First-principles data

rhombohedral ordered Mg0.8Hg0.2S [No. 160], mercury-on-sulfur antisite defect, position 3a, x/a = 0, y/b = 0, z/c = 0.95 by r2SCAN with HSE06 band edges (remark: further charges may be stable) -> transition level ε(2+/0) measured from the VBM 1.14 eV, transition level ε(2+/0) measured down from the CBM 1.14 eV, transition level ε(0/2-) measured from the VBM 2.21 eV, transition level ε(0/2-) measured down from the CBM 0.07 eV
tetragonal ordered Mg0.5Zn0.5Se [No. 115], aluminum atom occupying a magnesium lattice site by r2SCAN+rVV10 with HSE06 band edges (remark: further charges may be stable) -> transition level ε(+/0) measured from the VBM 2.90 eV, transition level ε(+/0) measured down from the CBM 0.04 eV
wurtzite GaN, bismuth atom occupying a gallium lattice site by DD-RSH-CAM (remark: further charges may be stable) -> transition level ε(2+/+) measured from the VBM 1.85 eV, transition level ε(2+/+) measured down from the CBM 1.78 eV, transition level ε(+/0) measured from the VBM 2.58 eV, transition level ε(+/0) measured down from the CBM 1.05 eV
moganite (SiO2) [C2/c], interstitial Si by r2SCAN with HSE06 band edges (remark: further charges may be stable) -> transition level ε(4+/2+) measured from the VBM 1.41 eV, transition level ε(4+/2+) measured down from the CBM 6.37 eV, transition level ε(2+/0) measured from the VBM 4.08 eV, transition level ε(2+/0) measured down from the CBM 3.70 eV, transition level ε(0/-) measured from the VBM 5.39 eV, transition level ε(0/-) measured down from the CBM 2.38 eV